Task: estimate the Meep, on r2SCAN result for HfWNi2B2 in Pmn21.
Answer: dense-line contrast of the mask 96.1 % and mask-induced best-focus difference between two pitches 5.7 nm

Task: estimate the PBEsol result for PaAuSn in #194.
Answer: modulus of rigidity (G) 41 GPa and Young's modulus of elasticity 109 GPa